Computed values

We ran evGW0@r2SCAN on rhombohedral SrBi2O4 (strontium bismuth oxide) (R-3m) (+4.5% uniaxial strain along [11-20]) and found that its calculated smallest direct gap is 3.584 eV.
We ran LDA on HfTi4S10 (C2/m) (+0.8% biaxial strain in the (001) plane) (remark: doubtful: the gap is so narrow that the bands may be crossed or inverted) and found that its calculated smallest direct gap is 0.139 eV.
When orthorhombic intermetallic Au2Cu (Immm) (on the lattice of Au2Ag) is calculated with r2SCAN, the mean distance to the nearest neighbour is 2.841 Å and the mean distance from the Cu site to its 12 nearest neighbours is 2.904 Å.
We ran SevenNet-l3i5 (machine-learned potential) on orthorhombic intermetallic Pd5Hf (Cmmm) and found that its energy of formation is -0.63 eV/atom.